At the r2SCAN level, orthorhombic SrMg₆Cu₆ (space group Immm) shows an electric field gradient (EFG) V_zz at strontium nuclei of 2.31 ×10²¹ V/m², a strontium electric field gradient (EFG) asymmetry parameter of 0.03, an absolute value of eQV_zz/h at the strontium nucleus of 17.0 MHz and a frequency of the uppermost Sr NQR line of 2.84 MHz.

At the r2SCAN level, MnNiSi (space group Pnma) shows a volume scaling exponent of the magnetic moment of 0.70 and a K of 156 GPa.